First-principles data

a-SiO2 with a surface OH coverage of 4.1 per nm², inhibitor layer of phenol (bound by phenol + OH* → C6H5O* + H2O), supercell area of 1.45 nm²
functional: r2SCAN+rVV10
remark: this method missed its lab check on layers' densities and losses; one patch of a glass that a learned potential made; the slab has a lower form; this layer may not form
saturation coverage (until sites run out or further molecules gain over 0.7 eV less than the first): 4.1 molecules per nm²

Mo(110) (clean surface), inhibitor layer of pyridine (bound by pyridine → C5H4N* + ½ H2), supercell area of 1.54 nm²
functional: RPBE//r2SCAN+rVV10
remark: r2SCAN+rVV10 missed its lab check on layers' densities and losses
saturation coverage (until sites run out or further molecules gain over 2.0 eV less than the first): 3.9 molecules per nm²

a-Al2O3 with a surface OH coverage of 7.2 per nm², inhibitor layer of 1,2,4-triazole (bound by triazole + OH* → C2H2N3* + H2O), supercell area of 1.11 nm²
functional: HSE06-D3(BJ)//r2SCAN+rVV10
remark: r2SCAN+rVV10 missed its lab check on layers' densities and losses; another form might fill its gaps; one patch of a glass that a learned potential made; sensitive to the site; some protons have moved; the slab has a lower form
saturation coverage (until sites run out or further molecules gain over 0.6 eV less than the first): 2.7 molecules per nm²

aminated monoclinic HfO2(001) with 3.8 × 10¹⁴ cm⁻² bridging NH2 and 3.8 × 10¹⁴ cm⁻² bridging OH, inhibitor layer of butanethiol (bound by BuSH + NH2* → C4H9S* + NH3), supercell area of 1.06 nm²
functional: optB88-vdW//r2SCAN+rVV10
remark: r2SCAN+rVV10 missed its lab check on layers' densities and losses; the slab has a lower form
saturation coverage (until sites run out or further molecules gain over 0.5 eV less than the first): 3.8 molecules per nm²